DFT results

formula, symmetry, method, "electrons per atom (filled shells, O 2p)", "band centre from the valence band top (filled shells, O 2p) [eV]"
Ca1 O9 U1 V2, Pmn2_1, r2SCAN, 4.7, -2.02